DFT results

| Crystal | Symmetry | Theory | mh* along a [mₑ] | b-axis hole mass mh,b [mₑ] | mh* along c [mₑ] |
|---|---|---|---|---|---|
| NaMnPO4 | Cmcm | r²SCAN+U | 3.2 | 8.7 | 14 |